Simulation summary

Q: What does HSE06 on r2SCAN geometries give for β-Ga2O3 (C2/m) with Re on 8.33% of the Ga sites (3.2×10²¹ cm⁻³) (periodic array of neutral dopants, site beside 6 O, at the undoped r2SCAN lattice, no spin-orbit coupling) (remark: not checked against measurements)?
A: The theoretical mean energy of the lowest majority-spin impurity band in the gap (above the valence band edge) is 2.88 eV, the theoretical bottom of the lowest majority-spin impurity band in the gap (above the valence band edge) is 2.71 eV, the theoretical top of the lowest majority-spin impurity band in the gap (above the valence band edge) is 3.03 eV, the filling of the lowest majority-spin impurity band in the gap is 100 %, the share on Re of the lowest majority-spin impurity band in the gap is 76 % and the share on Re's neighbors of the lowest majority-spin impurity band in the gap is 16 %.

Q: What does r2SCAN on HSE06 geometries give for a complex of a missing oxygen atom and a calcium-on-gallium substitution (VO–CaGa) in monoclinic Ga₂O₃ (charge +3, spin 1, on the Ga site with 4 O at a mean 1.84 Å and the O site with 3 Ga at a mean 1.91 Å, about C1 symmetry)?
A: The net spin on all the Ca atoms is -0.01 electrons, the net spin on all the Ga atoms is -0.05 electrons and the net spin on all the O atoms is 2.06 electrons.

Q: What does r2SCAN+rVV10 + transition-state theory with a kT/h prefactor give for near-interface V_O, SiO₂ on the polar faces of GaN (1.1 Å into the amorphous SiO2 from interface 2, the N face, (000-1), of GaN against SiO2, total charge 0, reaction: Si-Si + H2 → Si-H + H-Si) (remark: one path at one site in one model; not checked against measurements)?
A: The log10 of the zero-point-corrected forward rate per second (at 125 °C) is -18.7, the log10 of the zero-point-corrected forward rate per second (at 400 °C) is -5.6, the log10 of the zero-point-corrected reverse rate per second (at 125 °C) is -8.0 and the log10 of the zero-point-corrected reverse rate per second (at 400 °C) is 0.8.

Task: estimate the transition-state theory on r2SCAN+rVV10 result for a single Zr adatom at an A step (with a square microfacet) of Al(111) (remark: this method missed its lab check on barriers; the adatom is metastable, as it's lower once it enters or rearranges the surface).
Answer: rate per path of hopping on the terrace (25 °C) 7.1e+09 s⁻¹, rate per path of hopping on the terrace (100 °C) 2.2e+10 s⁻¹ and rate per path of hopping on the terrace (250 °C) 8.1e+10 s⁻¹

Task: estimate the HSE06-D3(BJ)//r2SCAN+rVV10 result for the etch step *Al + *OH + HCl(g) + H2O(g) → *Al-Cl + H2O(g) + H2O(g) (HCl turning OH into H2O, with H2O as the proton's relay) on hydroxylated α-Al₂O₃(0001) with 5.1 terminal and 5.1 bridging OH per nm² (lateral cell size: 1.37 nm²).
Answer: theoretical gap of the thin slab with its surface states (before the step) 6.73 eV, highest occupied level of the slab (before the step, relative to vacuum) -8.36 eV, lowest unoccupied level of the slab (before the step, relative to vacuum) -1.63 eV, theoretical gap of the thin slab with its surface states (after the step, with any gaseous product gone) 6.73 eV, highest occupied level of the slab (after the step, with any gaseous product gone, relative to vacuum) -8.56 eV and lowest unoccupied level of the slab (after the step, with any gaseous product gone, relative to vacuum) -1.83 eV

Q: What does HISS give for O_i in a-In-Ga-Zn-O (In:Ga:Zn = 1:3:6) (at a site where it rests at charge 0 as a peroxide ion, with O bonded to Ga at 1.92 Å, Zn at 2.02 Å, and O bonded to Zn at 2.05 Å, Zn at 2.06 Å, In at 2.65 Å, Fermi level at the conduction band minimum, against ½O2) (remark: a learned potential made the glass; not checked against measurements, and a related check on crystals missed; one site in one model; a lower form exists)?
A: The formation energy (charge -2) is -2.18 eV.

Task: estimate the HSE06 result for Hf on Ge's site next to a vacancy of O in α-quartz GeO2 (space group P3121) (charge +1, spin 1/2, about C1 symmetry, nucleus: O with 2 Ge at 1.74 to 1.75 Å, 3.36 Å from the atom with the most spin) (remark: this charge is never the stable one).
Answer: net p spin on the atom (in its PAW sphere) 0.003 electrons

Task: estimate the PBE0-D3(BJ) on r2SCAN+rVV10 geometries result for one Xe atom in amorphous Si4O5N2 (at one cell's bottleneck, in a ring of 8 Si, 1 N and 7 O atoms, centred 1.84 Å from the nearest atom of the undisturbed glass, closest contact Xe to O 2.61 Å) (remark: not checked against measurements; a learned potential made the glass).
Answer: barrier to permeation (highest point of the easiest path through the glass, relative to the free gas) 4.70 eV and barrier to diffusion (highest point of the easiest path through the glass, relative to the lowest site) 4.47 eV

Task: estimate the ωB97X-D3(BJ) result for the initial complex formed between WO(CH₃O)Cl₃ and CH₃OH in the gas phase before protolytic cleavage to WO(CH₃O)₂Cl₂ and HCl (2S+1 = 1).
Answer: W-Cl distance (bond that the reaction breaks) 2.35 Å, W-Cl Mayer bond order (bond that the reaction breaks) 0.94, H-O distance (bond that the reaction breaks) 0.97 Å, H-O Mayer bond order (bond that the reaction breaks) 0.93, W-O distance (bond that the reaction forms) 2.43 Å and W-O Mayer bond order (bond that the reaction forms) 0.23

Task: estimate the PBEsol on rescaled r2SCAN geometries result for a free-standing 0.71 nm thick (0001) film of WC (space group P-6m2) (5 atomic layers, both faces W-terminated, with 6.8 Cl atoms/nm² adsorbed in an ordered layer on the top face, 300 K, current along [11-20]) (remark: not checked against measurements; the adsorbed atoms are so close that they probably repel and overlap).
Answer: ballistic conductance per width 5.42 G₀/nm, ballistic conductance per cross-sectional area 0.594 ×10¹⁵ S/m², ratio to the bulk's ballistic conductance per area 1.96, ratio to the bulk's conductivity (at the same constant relaxation time) 1.33 and ratio to the clean film's ballistic conductance (along the same crystal direction) 0.941

Q: What does PBEsol give for W_3 cluster on graphene (unreacted adsorbed state) (remark: the same calculation in r2SCAN+rVV10 missed its lab check)?
A: The energy of the heaped or upright form less the flat-lying form is -0.16 eV.

Q: What does HSE06 give for a complex of a substitutional sulfur atom and a substitutional boron atom (SGe–BGe) in Ge (most favourable atomic arrangement for each defect charge)?
A: The transition level above the valence band top at a hydrostatic volume change of -1.5% (+1/0) is 0.379 eV, the transition level above the valence band top at a hydrostatic volume change of +1.5% (+1/0) is 0.448 eV, the transition level above the valence band top at -2% biaxial strain in the (001) plane in the most favourable orientation (+1/0) is 0.211 eV, the transition level above the valence band top at +2% biaxial strain in the (001) plane in the most favourable orientation (+1/0) is 0.235 eV, the transition level above the valence band top at -1% strain under uniaxial stress along [110] in the most favourable orientation (+1/0) is 0.336 eV and the transition level above the valence band top at +1% strain under uniaxial stress along [110] in the most favourable orientation (+1/0) is 0.364 eV.

Task: estimate the optB88-vdW//rev-vdW-DF2 result for the reaction H2O* → OH* + H* on Mo(110) precovered with 1.7 PhEt per nm² (1.75 nm² cell, PhEt: ethylbenzene) (remark: the same calculation in rev-vdW-DF2 missed its lab check on clean surfaces' barriers; the search may have missed a lower arrangement of the layer; any barrier to entering the layer is left out).
Answer: energy of the transition state relative to the gas-phase reactant -0.07 eV

Q: What does r2SCAN + T-matrix and Boltzmann transport give for W on Si's site in 3C-SiC (space group F-43m) (neutral, 2 unpaired electrons) (remark: this method missed its lab check; leaves out scattering by the defect's spin or reorientation; rough, as it's largely extrapolated to long waves)?
A: The lattice thermal conductivity at 300 K (1e21 defects/cm³) is 49.0 W/(m K).

Q: What does r2SCAN on HSE06 geometries give for a complex of hydrogen in an interstitial position and an yttrium-on-zirconium substitution (Hᵢ–Y_Zr) in zircon-type ZrSiO₄ (charge -1, spin 1/2, about C1 symmetry, nucleus: O with 1 Si at 1.61 Å and 2 Zr at 2.18 to 2.20 Å, 2.2 Å from the atom with the most spin) (remark: this charge is never the stable one; in a test radical the isotropic part was over 25% off the all-electron value)?
A: The isotropic ¹⁷O hyperfine coupling a is 1.76 MHz and the axial ¹⁷O hyperfine coupling b (A∥ = a + 2b) is -1.38 MHz.

Task: estimate the r2SCAN result for an O vacancy with one H 3.4 Å away (charge 0; as H on metal; the missing O was bonded to 3 In and 1 Zn; the metals nearest to the vacant site are Ga at 1.7 Å, In at 1.8 Å, In at 2.3 Å, Zn at 2.9 Å and In at 3.6 Å) in a-InGaZnO (In:Ga:Zn = 2:1:1) (remark: not checked against measurements; a learned potential made the glass; this form is never the stable one in HSE06).
Answer: standard deviation of the whole ESR pattern from In, Ga and H hyperfine splittings 110.3 mT, standard deviation of the whole ESR pattern from In, Ga and H hyperfine splittings (without the nucleus that adds most) 59.1 mT and participation ratio of the spin (as a share of a cell of about 170 atoms) 0.041